Simulation summary

We ran r2SCAN on Ga1 In12 Mg7 (space group #148) and found that its resistivity times mean free path along worst axis is 15.1 ×10⁻¹⁶ Ω m².

We ran r2SCAN on Ag4 O4 S1 Te1 (space group #198) and found that its electrons per atom (filled shells, S 3p) is 1.2, its band centre from the valence band top (filled shells, S 3p) is -7.13 eV, its electrons per atom (filled shells, O 2p) is 4.9 and its band centre from the valence band top (filled shells, O 2p) is -3.93 eV.